Zr4IrGa [P4/mcc] by r²SCAN → number of 4p electrons per gallium atom in filled states 2.5, occupied Ga 4p band centre relative to EF -2.12 eV
monoclinic RbPbVO5 [No. 15] by r²SCAN → number of 3d electrons per vanadium atom in filled states 2.9, band center ε_3d − E_VBM of occupied V states -2.70 eV, number of 2p electrons per oxygen atom in filled states 4.9, band center ε_2p − E_VBM of occupied O states -1.64 eV
tetragonal Hf4MnZn3 [No. 123] by r²SCAN → number of 5d electrons per hafnium atom in filled states 3.4, occupied Hf 5d band centre relative to EF -2.01 eV, number of 3d electrons per manganese atom in filled states 6.0, occupied Mn 3d band centre relative to EF -1.38 eV, number of 3d electrons per zinc atom in filled states 9.9, occupied Zn 3d band centre relative to EF -7.36 eV
orthorhombic LaYCuSi3 [No. 69] by r²SCAN → number of 3d electrons per copper atom in filled states 9.7, occupied Cu 3d band centre relative to EF -3.95 eV, number of 3p electrons per silicon atom in filled states 3.0, occupied Si 3p band centre relative to EF -3.43 eV
Hg4TeS3 [Pmn21] by r2SCAN+rVV10 → number of 5d electrons per mercury atom in filled states 10, occupied Hg 5d band centre relative to EF -6.71 eV, number of 5s electrons per tellurium atom in filled states 1.9, occupied Te 5s band centre relative to EF -11.10 eV, number of 5p electrons per tellurium atom in filled states 4.9, occupied Te 5p band centre relative to EF -2.16 eV
Pd8AuSn6 [R-3] by r²SCAN → number of 5p electrons per tin atom in filled states 2.5, occupied Sn 5p band centre relative to EF -3.47 eV
orthorhombic ScRuB2 [No. 62] by r²SCAN → number of 3d electrons per scandium atom in filled states 1.8, occupied Sc 3d band centre relative to EF -2.45 eV, number of 4d electrons per ruthenium atom in filled states 7.1, occupied Ru 4d band centre relative to EF -3.16 eV, number of 2p electrons per boron atom in filled states 2.6, occupied B 2p band centre relative to EF -4.27 eV
Ca8Pd2Sb [C2/m] by r²SCAN → number of 4d electrons per palladium atom in filled states 9.7, occupied Pd 4d band centre relative to EF -3.09 eV, number of 5s electrons per antimony atom in filled states 1.9, occupied Sb 5s band centre relative to EF -9.47 eV, number of 5p electrons per antimony atom in filled states 4.9, occupied Sb 5p band centre relative to EF -2.67 eV
tetragonal Ba2Au4Ge3Sb [No. 115] by r²SCAN → number of 5p electrons per barium atom in filled states 6.0, occupied Ba 5p band centre relative to EF -13.53 eV, number of 5d electrons per gold atom in filled states 9.6, occupied Au 5d band centre relative to EF -4.85 eV, number of 4s electrons per germanium atom in filled states 1.7, occupied Ge 4s band centre relative to EF -8.29 eV
hexagonal Zr6VGa2 [No. 189] by r²SCAN → number of 4p electrons per gallium atom in filled states 2.6, occupied Ga 4p band centre relative to EF -1.88 eV
rhombohedral Ba7Bi(BO3)6 [No. 148] by r²SCAN → number of 2p electrons per boron atom in filled states 1.1, band center ε_2p − E_VBM of occupied B states -4.38 eV, number of 2p electrons per oxygen atom in filled states 5.1, band center ε_2p − E_VBM of occupied O states -2.86 eV
cubic Cr3B7O13F [No. 219] by r2SCAN+U → number of 3d electrons per chromium atom in filled states 4.4, band center ε_3d − E_VBM of occupied Cr states -1.21 eV, number of 2p electrons per boron atom in filled states 1.1, band center ε_2p − E_VBM of occupied B states -8.02 eV, number of 2p electrons per oxygen atom in filled states 4.9, band center ε_2p − E_VBM of occupied O states -5.88 eV
monoclinic SmPtF7 [No. 14] by r²SCAN → number of 5d electrons per samarium atom in filled states 0.9, band center ε_5d − E_VBM of occupied Sm states -3.88 eV, number of 5d electrons per platinum atom in filled states 7.3, band center ε_5d − E_VBM of occupied Pt states -3.18 eV, number of 2p electrons per fluorine atom in filled states 5.5, band center ε_2p − E_VBM of occupied F states -3.29 eV
La6FeBr10 [P41] by r2SCAN+rVV10 → number of 5d electrons per lanthanum atom in filled states 1.9, band center ε_5d − E_VBM of occupied La states -2.75 eV, number of 4f electrons per lanthanum atom in filled states 0.2, band center ε_4f − E_VBM of occupied La states -2.10 eV, number of 3d electrons per iron atom in filled states 6.8, band center ε_3d − E_VBM of occupied Fe states -1.19 eV
triclinic C6H12CaO12S2 [No. 2] by r2SCAN+rVV10 → number of 1s electrons per hydrogen atom in filled states 0.4, band center ε_1s − E_VBM of occupied H states -7.17 eV, number of 2p electrons per carbon atom in filled states 2.8, band center ε_2p − E_VBM of occupied C states -5.01 eV, number of 2p electrons per oxygen atom in filled states 4.9, band center ε_2p − E_VBM of occupied O states -4.07 eV
orthorhombic Mg3Ga5 [No. 63] by r²SCAN → number of 4s electrons per gallium atom in filled states 1.2, occupied Ga 4s band centre relative to EF -6.80 eV, number of 4p electrons per gallium atom in filled states 2.6, occupied Ga 4p band centre relative to EF -3.52 eV
orthorhombic Hf6Rh5Ir [No. 71] by r²SCAN → number of 5d electrons per hafnium atom in filled states 2.9, occupied Hf 5d band centre relative to EF -3.37 eV, number of 4d electrons per rhodium atom in filled states 8.3, occupied Rh 4d band centre relative to EF -3.39 eV, number of 5d electrons per iridium atom in filled states 7.9, occupied Ir 5d band centre relative to EF -3.82 eV
triclinic Na2CuInF8 [No. 2] by r²SCAN → number of 2p electrons per fluorine atom in filled states 5.6, band center ε_2p − E_VBM of occupied F states -1.78 eV
FeCo2 [C2/m] by r²SCAN → number of 3d electrons per iron atom in filled states 6.7, occupied Fe 3d band centre relative to EF -3.24 eV, number of 3d electrons per cobalt atom in filled states 7.7, occupied Co 3d band centre relative to EF -3.10 eV
orthorhombic Hf4NiRu3 [No. 47] by r²SCAN → number of 5d electrons per hafnium atom in filled states 2.9, occupied Hf 5d band centre relative to EF -2.98 eV, number of 3d electrons per nickel atom in filled states 8.7, occupied Ni 3d band centre relative to EF -2.70 eV, number of 4d electrons per ruthenium atom in filled states 7.4, occupied Ru 4d band centre relative to EF -2.91 eV
BiFeO4 [I41/a] by r2SCAN+U → number of 6s electrons per bismuth atom in filled states 1.1, band center ε_6s − E_VBM of occupied Bi states -9.06 eV, number of 6p electrons per bismuth atom in filled states 1.1, band center ε_6p − E_VBM of occupied Bi states -4.24 eV, number of 3d electrons per iron atom in filled states 5.7, band center ε_3d − E_VBM of occupied Fe states -5.19 eV
Si [P21/m] by r²SCAN → number of 3p electrons per silicon atom in filled states 2.8, band center ε_3p − E_VBM of occupied Si states -3.86 eV
Ca2RhAl [R3m] by r2SCAN+rVV10 → number of 4d electrons per rhodium atom in filled states 8.8, occupied Rh 4d band centre relative to EF -2.51 eV, number of 3p electrons per aluminum atom in filled states 2.4, occupied Al 3p band centre relative to EF -2.59 eV
monoclinic AgNpO4 [No. 14] by r²SCAN → number of 2p electrons per oxygen atom in filled states 4.4, band center ε_2p − E_VBM of occupied O states -3.50 eV
triclinic ZnVSF5 [No. 2] by r2SCAN+U → number of 3d electrons per zinc atom in filled states 9.9, band center ε_3d − E_VBM of occupied Zn states -5.55 eV, number of 3d electrons per vanadium atom in filled states 2.8, band center ε_3d − E_VBM of occupied V states -3.51 eV, number of 3p electrons per sulfur atom in filled states 4.2, band center ε_3p − E_VBM of occupied S states -2.72 eV
KH3As4O12 [P1] by r²SCAN → number of 4p electrons per arsenic atom in filled states 1.2, band center ε_4p − E_VBM of occupied As states -5.20 eV, number of 2p electrons per oxygen atom in filled states 4.9, band center ε_2p − E_VBM of occupied O states -2.47 eV
tetragonal Zr2Ni2Bi [No. 127] by r²SCAN → number of 6p electrons per bismuth atom in filled states 3.6, occupied Bi 6p band centre relative to EF -4.01 eV
orthorhombic Ba2CuHfS5 [No. 36] by r2SCAN+rVV10 → number of 5p electrons per barium atom in filled states 6.0, occupied Ba 5p band centre relative to EF -12.16 eV, number of 3d electrons per copper atom in filled states 9.5, occupied Cu 3d band centre relative to EF -2.30 eV, number of 5d electrons per hafnium atom in filled states 2.6, number of 3p electrons per sulfur atom in filled states 5.0
monoclinic Sr2AlGe [No. 11] by r²SCAN → number of 3p electrons per aluminum atom in filled states 2.8, occupied Al 3p band centre relative to EF -1.41 eV, number of 4s electrons per germanium atom in filled states 1.5, occupied Ge 4s band centre relative to EF -8.09 eV, number of 4p electrons per germanium atom in filled states 3.7, occupied Ge 4p band centre relative to EF -1.83 eV
triclinic La3MgIr [No. 2] by r²SCAN → number of 5d electrons per lanthanum atom in filled states 2.3, occupied La 5d band centre relative to EF -1.67 eV, number of 4f electrons per lanthanum atom in filled states 0.2, occupied La 4f band centre relative to EF -1.81 eV, number of 5d electrons per iridium atom in filled states 7.9, occupied Ir 5d band centre relative to EF -2.86 eV
Li3IBr2 [Imm2] by r2SCAN+rVV10 → number of 5p electrons per iodine atom in filled states 5.7, band center ε_5p − E_VBM of occupied I states -0.92 eV, number of 4p electrons per bromine atom in filled states 5.7, band center ε_4p − E_VBM of occupied Br states -1.88 eV
rhombohedral Ni3Sn2V(PO4)6 [No. 146] by r2SCAN+U → number of 3d electrons per vanadium atom in filled states 2.9, band center ε_3d − E_VBM of occupied V states -3.54 eV, number of 3p electrons per phosphorus atom in filled states 1.1, band center ε_3p − E_VBM of occupied P states -5.74 eV, number of 2p electrons per oxygen atom in filled states 5.0, band center ε_2p − E_VBM of occupied O states -3.66 eV